First-principles data

orthorhombic F$_3$OW [#63] was studied in rVV10, where its calculated VBM–CBM gap equals 0.00 eV.